First-principles data

| compound | space group | method | remark | result |
|---|---|---|---|---|
| ScZrInAl | P4mm | DFT-r2SCAN | - | Sc local moment 0.34 Bohr magnetons |
| Ra2ZnP2 | Ibam | r2SCAN+rVV10 | - | calculated band gap 0.9 eV |
| Ba2SrAu3 | P-3m1 | DFT-r2SCAN | - | mean Bader charge on barium atoms 1.22 e; mean Bader charge on strontium atoms 1.37 e; mean Bader charge on gold atoms -1.27 e |
| Fe3W(PO4)6 | R3 | r2SCAN+U | - | spontaneous magnetization 0.20 T; Fermi-level spin polarization -100 % |
| Sc5SiSe5 | C2/m | DFT-r2SCAN | metallic, and in good metals electrons carry most of the heat | K/G 1.46; speed of sound (longitudinal) 5.61 km s⁻¹; transverse speed of sound 3.36 km s⁻¹; Debye velocity 3.72 km s⁻¹; Debye characteristic temperature 395 K; glass limit of κ_lat 0.87 W m-1 K-1 |
| VMn2Fe | F-43m | DFT-r2SCAN | - | Fermi-level density of states 0.97 per eV per atom |
| C11H16N4O5 | P2_1 | r2SCAN+rVV10 shifted to the HSE06 gap | - | long-wavelength refractive index 1.64; optical permittivity ε_opt 2.68; 589 nm refractive index 1.66; double refraction at long wavelengths 0.066; optical anisotropy Δn (589 nm) 0.071; Abbe number 44 |
| Sr4LaTe5 | I4/mmm | r2SCAN+rVV10 | - | plasma energy 2.04 eV; rms Fermi velocity ⟨v_F²⟩^(1/2) 5.24 ×10⁵ m/s; resistivity–mean free path product (ρλ) 64.4 ×10⁻¹⁶ Ω m²; lowest Drude plasma frequency 0.68 eV; plasma frequency along the direction where it is highest 2.45 eV; electrical resistivity times electron mean free path (ρ·λ) for transport along the best axis 45.3 ×10⁻¹⁶ Ω m² |
| Sc6Zn5 | Immm | DFT-r2SCAN | - | average interband dielectric loss factor ε″ over the 800–2500 nm band 27 |
| Ca2Co2Si2C | C2/m | DFT-r2SCAN | - | stiffness coefficient c11 153 GPa; stiffness coefficient c12 58.9 GPa; stiffness coefficient c13 51.8 GPa; stiffness coefficient c22 194 GPa; stiffness coefficient c23 36.7 GPa; stiffness coefficient c33 188 GPa |
| NaMgCrCl6 | P-31c | r2SCAN+U | - | spontaneous magnetization 0.17 T |
| BaSr2Ga2Ge2 | Immm | DFT-r2SCAN | - | formation energy per atom -0.7 eV atom⁻¹ |
| yttrium oxide nitrate | Pcca | r2SCAN+rVV10 | - | K/G 1.55; speed of sound (longitudinal) 5.47 km s⁻¹; transverse speed of sound 3.22 km s⁻¹; Debye velocity 3.57 km s⁻¹; Debye characteristic temperature 473 K; glass limit of κ_lat 1.3 W m-1 K-1 |
| Au2Ge2Bi | I4/mmm | DFT-r2SCAN | - | resistivity–mean free path product along the worst axis 24.1 ×10⁻¹⁶ Ω m² |
| La2MnAl3 | R-3m | DFT-r2SCAN | - | stiffness coefficient c11 125 GPa; stiffness coefficient c12 27.6 GPa; stiffness coefficient c13 39.4 GPa; stiffness coefficient c33 124 GPa; stiffness coefficient c44 47.9 GPa; stiffness coefficient c14 -3.3 GPa |
| C2H6PONSCl2 | P-1 | r2SCAN+rVV10 | - | electron DOS mass mde 2.3 m_e; effective density of states at the conduction band edge at 300 K 8.9e+19 cm^-3; energy of the next conduction band above the lowest one 0.14 eV; hole effective mass mh* 4.3 m_e; DOS effective mass m*_DOS (holes) 6.6 m_e; VB effective density of states at 300 K 4.3e+20 cm^-3 |